Crystal & Space group & Case & Method & Remark & Result \\
\hline
Mg substituting for Sn in free-standing monolayer 1T-SnSe$_2$ & - & - & HSE06 & r2SCAN+rVV10 and HSE06 give different structures; such sites, shapes and spins missed their lab check & separation between the Mg atom and its closest neighbour, Se, for q = -1 2.66 Å; net Bader charge of Mg in the -1 charge state 1.65 e \\
cristobalite-like germanium(IV) selenide & #122 & $\mathrm{Mg_{i}}$ center & HSE06 & - & r$_{min}$(Mg–Se), charge state q = +2 2.60 Å; r$_{min}$(Mg–Se), charge state q = 0 2.54 Å \\
monoclinic diarsenic triselenide & #14 & $\mathrm{Mg_{i}}$ center & HSE06 & - & r$_{min}$(Mg–Se), charge state q = +2 2.66 Å; r$_{min}$(Mg–Se), charge state q = 0 2.54 Å \\
GeAsSe & Pnna & interstitial Mg & r2SCAN+rVV10 & this charge state isn't settled & r$_{min}$(Mg–Se), charge state q = +2 2.57 Å; r$_{min}$(Mg–Se), charge state q = 0 2.57 Å; r$_{min}$(Mg–Se), charge state q = -2 2.58 Å \\